DFT results

compound & space group & system & theory & remark & result \\
\hline
ordered Ta$_{0.75}$Nb$_{0.25}$C & Cmmm & neutral $\mathrm{V_{Ta}}$ (site 1 of 2), 32-atom supercell, elemental reference states & DFT (PBE) & - & E$_{form}$ 4.17 eV \\
PtS$_{2}$Se$_{2}$Sn & Pm & $\mathrm{P_{Se}}$ (next to 2 Pt and 1 Sn), on 1 of 8 sublattice sites & PBE+D3(BJ) & - & length of lattice vector a 5.147 angstrom; unit-cell parameter b 3.743 angstrom; cell parameter along the c axis 6.427 angstrom; average distance from the dopant site to its 3 nearest neighbors 2.455 angstrom; ΔV$_{atom}$/V$_{atom}$ -3.314 % \\
ordered ZnS$_{0.5}$Se$_{0.5}$ & R3m & - & DFT (PBE) & - & calculated maximum gap around the Fermi energy 1.517 eV; calculated energy gap between occupied and unoccupied states 1.517 eV \\
Al$_{4}$CuRu & P4/mmm & - & DFT (r2SCAN) & - & length of lattice vector a 4.274 angstrom; cell parameter along the c axis 5.404 angstrom \\
GaSe (gallium selenide) & - & sheet & DFT (LDA) & - & VBM depth below vacuum 5.38 eV \\
ordered GeS$_{0.5}$Te$_{0.5}$ (010) surface & Cm & 6.1 Å thick layer & DFT (PBE) & - & EA 4.21 eV \\
Ta (tantalum) & Im$\bar{3}$m & neutral $\mathrm{C_{i}}$, 32-atom supercell, elemental reference states & DFT (PBEsol) & - & E$_{form}$ -0.88 eV \\
InO$_{7}$ScSi$_{2}$ & C2 & - & DFT (PBEsol) & - & one-third of the trace of the high-frequency dielectric tensor 3.546 \\
ordered Sr$_{0.5}$Ca$_{0.5}$ & Pm$\bar{3}$m & - & PBEsol+D3 & doubtful & density of states within about 0.4 eV of the Fermi energy 1.360 states/eV per atom \\
In3Ga2P4As & R3m & - & DFT (PBE) & - & length of lattice vector a 4.119 angstrom; cell parameter along the c axis 50.65 angstrom; ρ 4.570 g/cm3; mean nearest-neighbor separation 2.489 angstrom; shortest interatomic distance 2.382 angstrom \\
YNi$_{2}$B$_{2}$C (yttrium nickel borocarbide) & I4/mmm & (100)-oriented surface, 7.1 Å thick layer & PBE+rVV10L & doubtful: it includes the strain energy of another functional's geometry & surface energy σ 2.42 J m⁻² \\
Cd9ZnHg2S12 & Cm & - & DFT (r2SCAN) & - & ΔH$_{f}$ -0.71 eV atom⁻¹ \\
AlB2-type manganese diboride & P6/mmm & neutral $\mathrm{B_{i}}$, supercell of 24 atoms & DFT (LDA) & - & density of states within about 0.4 eV of the Fermi energy 0.415 states/eV per atom; spin polarization P close to the Fermi level 1.32 %; cell spin magnetic moment 0.942 Bohr magnetons; maximum local spin moment 2.045 Bohr magnetons \\
CN$_{2}$Ta$_{3}$ (010) surface & Amm2 & 9.0 Å thick layer & WC & doubtful: it includes the strain energy of another functional's geometry & surface energy σ 3.88 J m⁻² \\
C$_{6}$Ge$_{5}$Sn & P31m & - & PET-OMAD-S+D3(BJ) (machine-learned potential) & - & longitudinal wave velocity of the polycrystalline aggregate 7.494 km/s; v$_{t}$ (polycrystal) 4.595 km/s; Debye temperature (elastic) 654.5 K \\
CoNi4Al5 & P4/m & (110) surface, 9.1 Å film & EAM (force field) & - & surface energy σ 2.49 J m⁻² \\
scacchite (MnCl2) & R-3m & sheet, 1 layer & DFT (PBEsol) & not the ground state & net magnetization 1.67 μB per atom \\
ordered Cd$_{0.5}$Zn$_{0.5}$Te (010) surface & Cm & 8.8 Å thick layer & DFT (PBEsol) & - & EA 3.63 eV \\
Bi3Sb3Se3Te2S4 & - & sheet & DFT (r2SCAN) & doubtful: it includes the strain energy of another functional's geometry & ΔH$_{f}$ -0.28 eV atom⁻¹ \\
InGaZnO$_{4}$ (IGZO) & R3m & (11$\bar{2}$0)-oriented surface, 6.6 Å thick layer & DFT (PBE) & - & VBM depth below vacuum 6.21 eV \\
BaMg2Bi2 & P-3m1 & - & DFT (PBE) & - & calculated maximum gap around the Fermi energy 0.473 eV; calculated energy gap between occupied and unoccupied states 0.473 eV \\
PtAl$_{2}$ (platinum dialuminide) & I4/mcm & (100)-oriented surface, 9.1 Å thick layer & DFT (r2SCAN) & - & work function φ 4.39 eV \\
Y2ScAlO6 & R-3 & - & DFT (PBE) & - & mean atomic volume 11.6 Å³ per atom \\
delta-WN & P-6m2 & (11-20) surface, 5.7 Å film & PET-OMAD-S (machine-learned potential) & - & surface energy σ 1.82 J m⁻² \\
Al$_{2}$Si$_{2}$Sr & P$\bar{3}$m1 & neutral $\mathrm{Si_{Al}}$, 30-atom supercell, elemental reference states & DFT (r2SCAN) & - & E$_{form}$ 0.86 eV \\
FeTi2P2Cl2 & P1 & Se substituting for P (4-fold site), 1 in 8 & DFT (r2SCAN) & doubtful: it includes the strain energy of another functional's geometry & ΔE$_{sub}$ -3.03 eV \\
HfSnMoS6 & - & sheet & DFT (r2SCAN) & - & EA 5.65 eV \\
TiTaC2 & R-3m & (10-10) surface, 4.5 Å film & DFT (PBEsol) & - & surface energy σ 4.43 J m⁻² \\
RbBr (rubidium bromide) & - & (001) film, thickness t ≈ 10 Å & hybrid DFT (HSE06) & - & EA 1.27 eV \\
AlAsGaN (11$\bar{2}$0) surface & P3m1 & 7.2 Å thick layer & DFT (r2SCAN) & - & VBM depth below vacuum 5.22 eV \\
HfSSe & P3m1 & sheet, 1 layer thick & PBE+D3(BJ) & - & EA 5.00 eV \\
FeB-type titanium monosilicide (100) surface & - & 16.3 Å thick layer & DFT (PBEsol) & doubtful: it includes the strain energy of another functional's geometry & surface energy σ 2.57 J m⁻² \\